First-principles data

We ran AM05 on tetragonal Ir2PtNiAl2 (space group P4mm) (in the unit cell of Co2PtNiAl2) and found that its DOS within ~0.2 eV of E_F is 0.654 states/eV per atom.